Simulation summary

Co3NiSi4 in #146, -1.5% biaxial strain parallel to (0001); GFN1-xTB (tight binding); E_strained − E_unstrained 3.811 meV per atom; ⟨σ_∥⟩ (tension positive) -3.573 GPa
Ga3AlAs4 in P-4m2, +2% biaxial strain in the (001) plane, other dimensions held; GGA-PBE; E_strained − E_unstrained 8.113 meV per atom; ⟨σ_∥⟩ (tension positive) 2.627 GPa
AlB2N3 in #36, under +3.6% shear between [010] and [001]; GGA-PBE; E_strained − E_unstrained 7.143 meV per atom; shearing stress 8.634 GPa
ZrGeSi in C2/c, -3.6% uniaxial strain along [001], other dimensions held; PET-OMat-S (machine-learned potential); E_strained − E_unstrained 20.46 meV per atom; σ_uniaxial (tensile > 0) -10.74 GPa
Si5GeN8 in Cc, +6.75% shear strain between [001] and [010]; GGA-PBEsol; E_strained − E_unstrained 17.88 meV per atom; shearing stress 7.749 GPa
Ge3Si in #187, uniaxial strain ∥ [0001]: -1.5%; GGA-PBEsol; E_strained − E_unstrained 2.641 meV per atom; σ_uniaxial (tensile > 0) -2.461 GPa
Sn4Se3S5 in #8, +1.5% biaxial strain parallel to (001); PET-MAD-S 1.6+D3(BJ) (machine-learned potential); E_strained − E_unstrained 4.935 meV per atom; ⟨σ_∥⟩ (tension positive) 2.136 GPa
Ti3C2 in #160, +3% biaxial strain parallel to (0001); GFN1-xTB (tight binding); E_strained − E_unstrained 23.28 meV per atom; ⟨σ_∥⟩ (tension positive) 9.444 GPa
TaAg3 in #221, uniaxial strain ∥ [111]: +3%; GGA-PBE (remark: doubtful); E_strained − E_unstrained 5.222 meV per atom
Ta3VN4O4 in #8, uniaxial strain ∥ [010]: -1.5%; r²SCAN; E_strained − E_unstrained 2.659 meV per atom; σ_uniaxial (tensile > 0) -4.149 GPa
Pb3ZrTi2O9 in #25, (001) plane strained biaxially by +2%, remaining dimensions unchanged; SevenNet-0+D3(BJ) (machine-learned potential); E_strained − E_unstrained 9.512 meV per atom; ⟨σ_∥⟩ (tension positive) 5.255 GPa
B4N3P in #166, under +3% shear between [1-100] and [11-20]; GFN1-xTB (tight binding); E_strained − E_unstrained 4.988 meV per atom; shearing stress 4.891 GPa
Ba2OI2 in #65, uniaxial strain ∥ [010]: +2%; GGA-PBE; E_strained − E_unstrained 0.844 meV per atom; σ_uniaxial (tensile > 0) 0.400 GPa
Se in #152, -2.4% biaxial strain parallel to (0001); PBE+D3(BJ); E_strained − E_unstrained 4.105 meV per atom; ⟨σ_∥⟩ (tension positive) -0.903 GPa
V6SnSb in #200, -1% biaxial strain parallel to (110); PET-OMat-S (machine-learned potential); E_strained − E_unstrained 2.031 meV per atom; ⟨σ_∥⟩ (tension positive) -2.143 GPa
FeCoNi in #38, -1.5% biaxial strain parallel to (001); GGA-PBEsol (remark: doubtful); E_strained − E_unstrained 4.485 meV per atom